Simulation summary

Calculations on V on Al's site in Al3V in I4/mmm (the 4d Al site, D022 structure) with DFT (PBEsol) (remark: it's magnetic in only some functionals) yield a m<sub>loc</sub>(V defect), sign relative to the total moment of the cell of 0.00 μ_B. With RPBE, we obtain for a vanadium-on-Si substitution in orthorhombic Ni1 Si1 in Pnma, orthorhombic (remark: it's magnetic in only some functionals) a m<sub>loc</sub>(V defect), sign relative to the total moment of the cell of 1.57 μ_B. Calculations on a vanadium-on-Al substitution in tetragonal Al2 Cu1 in I4/mcm, tetragonal with DFT (PBEsol) (remark: it's magnetic in only some functionals) yield a m<sub>loc</sub>(V defect), sign relative to the total moment of the cell of 1.34 μ_B.